Computed values

Task: estimate the GGA-PBEsol result for a (100)-oriented slab of LaCoNiP2 (ca. 8 Å thick, outermost lanthanum exchanged for yttrium).
Answer: work function 4.29 eV

Task: estimate the r²SCAN+SOC result for the (100) surface plane of NbPt2 (Immm) (7.0 Å thick film).
Answer: work function 4.60 eV

Q: What does GGA-PBEsol give for the (10-10) surface of LaScNiP2 (P63mc) (13.8 Å film)?
A: The work function is 3.21 eV.

Task: estimate the HSE result for the (11-20) surface plane of La2Zr3Zn2 (R3m) (10.2 Å thick film).
Answer: work function 3.19 eV

Q: What does MS1 give for the (110) surface of Hf4IrAu (P4/mmm) (4.6 Å film)?
A: The work function is 3.93 eV.

Q: What does GAM give for the (100) surface plane of CaCoMnGe2 (I-4m2) (3.9 Å thick film)?
A: The work function is 3.54 eV.

Task: estimate the r²SCAN result for the (110) surface of Ir3Pt (P4/mmm) (5.8 Å film).
Answer: work function 5.50 eV

Q: What does HSE give for the (101) surface plane of Mg4HfAg5 (P4/mmm) (12.5 Å thick film)?
A: The work function is 3.81 eV.

Q: What does HSE give for the (110) surface of ScSbSe (P4/nmm) (8.0 Å film)?
A: The work function is 3.85 eV.

Q: What does LDA give for the (110) surface plane of Ti4FeZn (P4/mmm) (6.2 Å thick film) (remark: doubtful)?
A: The work function is 3.65 eV.

Q: What does LDA give for the (100) surface plane of Ni2AuZn (Pmmn) (8.5 Å thick film) (remark: doubtful: the cells may differ in a second way, such as a distortion that only some of them made, so their differences needn't come from the stated change)?
A: The work function is 5.03 eV.

Q: What does GGA-PBEsol give for the (010) surface plane of Pd5Au (C2/m) (8.3 Å thick film)?
A: The work function is 4.85 eV.